| crystal | system | functional | remark | Si–F distance between the reacting atoms in the transition state [Å] | W–O distance between the reacting atoms in the transition state [Å] | Si–O distance between the reacting atoms in the transition state [Å] | W–F distance between the reacting atoms in the transition state [Å] |
|---|---|---|---|---|---|---|---|
| a-SiO2 with an OH site density of 4.1 sites/nm² | reaction O-[C3H9Si]* + WF6 → O-WF5* + [C3H9Si]F at a full inhibitor layer of (dimethylamino)trimethylsilane (bound by SiMe3(NMe2) + H* → SiC3H9* + C2H7N; 2.8 per nm²), 1.45 nm² cell | r²SCAN+rVV10 | one patch of a glass that a learned potential made; the slab has a lower form | 1.92 | 2.03 | 2.30 | 2.02 |